Computed values

DFT-r2SCAN predicts that xenon(II) chloride (XeCl2) (#139) has a formation energy of -0.1 eV per atom.
r2SCAN+rVV10 gives Rb2BaGeTe4 (#19) a formation energy of -1.1 eV per atom.
DFT-r2SCAN predicts that Y2H3Te (P-3m1) has a formation energy of -0.9 eV per atom.
DFT-HSE06 predicts that PbHf3O8 (#71) has a formation energy of -2.9 eV per atom.